Computed values

Within rev-vdW-DF2, an adatom of sulfur on the (100)-oriented tungsten surface (S at its most stable site, 1.2 atoms/nm²) is found to have a largest displacement of a host atom of 0.40 Å and a strain energy of the host lattice of 0.47 eV.